DFT results

crystal & symmetry & method & result & experimental value \\
\hline
beta-cristobalite silicon dioxide & Fd3̄m & SevenNet-l3i5 (machine-learned potential) & ΔHf -2.79 eV per atom & formation enthalpy -906 kJ/mol (β cristobalite, 298 K) \\
CuS & P42/mmc & MACE-MPA-0 (machine-learned potential) & shear modulus (VRH average) 8.47 GPa; E_VRH 24.44 GPa; second-order elastic constant C11 97.61 GPa; second-order elastic constant C12 29.72 GPa; second-order elastic constant C13 73.01 GPa; second-order elastic constant C33 174.1 GPa & - \\